We ran RPBE on the (0 1 2) Ni2CuAl surface (space group Pmma) (remark: on (012), C next to Ni, O to Al and Ni) and found that its DFT-RPBE CO dissociation barrier starting from the gas-phase molecule is 0.83 eV, its activation barrier Ea for CO(ads) dissociation calculated with the RPBE functional is 2.67 eV and its ETS for CO dissociation in RPBE is 0.83 eV.
We ran RPBE on the (101) surface of Nb3Ir5 (space group I4/mmm) (remark: on the NbIr side of (101), with the saddle 0.84 eV below the gas) and found that its DFT-RPBE CO dissociation barrier starting from the gas-phase molecule is 0.00 eV.